Calculated properties

We ran PBEsol+D3(BJ) on BiSbSeTe$_{2}$ (Cm, #8) and found that its energy relative to the C2/m ordering with 56% unlike pairs is 0.940 meV atom⁻¹.
When Sn$_{3}$S$_{2}$Se$_{4}$ (C2/m, #12) (C2/m chemical order, 44% hetero-pairs) is calculated with PET-OMat-S+D3(BJ) (machine-learned potential), the energy relative to the C2/m ordering with 56% unlike pairs is -1.069 meV atom⁻¹.
When BiSbTe$_{3}$ (C2/m, #12) (C2/m chemical order, 67% hetero-pairs) is calculated with LDA (remark: doubtful: it includes the strain energy of another functional's geometry), the energy relative to the C2/m ordering with 56% unlike pairs is 1.001 meV atom⁻¹.